With ωB97X-D3(BJ), we obtain for the product complex of the gas-phase ligand exchange SiH2(CH2CH3)(N(CH3)2) + Zn(C2H5)2 → SiH(CH2CH3)2(N(CH3)2) + ZnH(C2H5) (singlet) a d(Zn–H) for the bond formed by the reaction of 1.57 Å and a zinc-hydrogen bond order from Mayer analysis for the bond that the reaction forms of 0.97.